{"compound": "cubic PbCaFeNbO₆", "space_group": "F4̄3m", "method": "MACE-MPA-0 (machine-learned potential)", "V/N [Å3/atom]": 12.9}
{"compound": "cubic YO", "space_group": "F4̄3m", "system": "ε_biax = +2% in the (110) plane", "method": "PBE", "V/N [Å3/atom]": 18.9}